Calculated properties

According to AM05, Hf4GaGe (P4/nbm) (1 + 1 superlattice) has a mean atomic volume of 18.9 Å³/atom.